| Crystal | Symmetry | System | Method | Calculated electronic band gap [eV] |
|---|---|---|---|---|
| CuNi2Al3 | P4/mmm | - | DFT (PBEsol) | 0.00 |
| NiPdZn2As2 | P-4m2 | +1.5% uniaxial strain along [100], other dimensions held | HSE12s | 0.00 |
| ordered Hf0.5Zr0.5O2 | I-4m2 | at 5 GPa | hybrid DFT (HSE06) | 5.51 |
| BaSiCl6 | Fm-3m | - | hybrid DFT (HSE06) | 4.34 |